Calculated properties

Co6GeSc12 (space group Im-3)
functional: DFT-r2SCAN
μ_0M_s: 0.016 T
P(EF): 16 %

Cl5MoTl (space group P-1)
functional: r2SCAN+U+rVV10
μ_0M_s: 0.13 T

Ce2Cl5F2 (space group Cmmm)
functional: r2SCAN+U
μ_0M_s: 0.043 T

IrNi6Pt (space group P4/mmm)
functional: DFT-r2SCAN
μ_0M_s: 0.77 T
P(EF): -68 %

CsEuFeO3 (space group Cmcm)
functional: r2SCAN+U
μ_0M_s: 0.20 T
P(EF): 100 %

FeRh2Zn (space group Fm-3m)
functional: DFT-r2SCAN
μ_0M_s: 0.97 T
P(EF): 18 %

turquoise (CuAl6(PO4)4(OH)8·4H2O)
functional: DFT-r2SCAN
μ_0M_s: 0.025 T

KTi(SO4)2·H2O (space group P2_1/m)
functional: r2SCAN+U
μ_0M_s: 0.065 T

ZrNiRuGa (space group F-43m)
functional: DFT-r2SCAN
μ_0M_s: 0.13 T
P(EF): -7 %

B6Bi3O14 (space group P1)
functional: DFT-r2SCAN
μ_0M_s: 0.048 T

Ba2CeInSe5 (space group Cmc2_1)
functional: r2SCAN+rVV10
μ_0M_s: 0.042 T

MnPt2Si (space group Cmcm)
functional: DFT-r2SCAN
μ_0M_s: 0.82 T
P(EF): 25 %

GdPtSn (space group P-62m)
functional: DFT-r2SCAN
μ_0M_s: 1.27 T
P(EF): 6 %

AlMg3Ni4Y16 (space group R3m)
functional: DFT-r2SCAN
μ_0M_s: 0.026 T
P(EF): -11 %

AuCuPd14 (space group Amm2)
functional: DFT-r2SCAN
μ_0M_s: 0.24 T
P(EF): -65 %

As3FSr6 (space group Cmc2_1)
functional: r2SCAN+rVV10
μ_0M_s: 0.063 T
P(EF): 73 %